Calculated properties

crystal, symmetry, system, method, Fermi contact field at the iron nucleus [T]
Fe2AlO6, P321, element: Fe, "r2SCAN, contact part", 16.8
Fe5Si, P-3m1, element: Fe, "r2SCAN, contact part", 31.1